{"formula": "Sn5STe4", "sg": "R-3m", "case": "+1% equibiaxial strain in (10-10)", "xc": "SevenNet-0 (machine-learned potential)", "average volume per atom [Å³/atom]": 31.4}